Calculated properties

adsorbate-free Mo(110) against non-crystalline Si3N4 with 4.3 NH2 and 4.3 NH per square nanometre, initial uptake of MoCl5 after the inhibitor 1-hexyne (100 Pa; a full layer wherever it stays), precursor at 10 Pa | transition-state theory on rev-vdW-DF2//r2SCAN+rVV10 (no better than guessing on published processes) (remark: this method missed its lab check on sticking probabilities; first steps on ideal surfaces, not a film's selectivity; one patch of a glass that a learned potential made; the limits are for a further step that takes 1 s or no time; the slab has a lower form; this approach missed its lab check on selectivity; uptake on Mo(110) may be too low; uptake on Si3N4 may be too high) | lower limit of log10 of the uptake rate on Mo(110) over that on Si3N4 (550 °C) -22.7 | upper limit of log10 of the uptake rate on Mo(110) over that on Si3N4 (550 °C) -21.7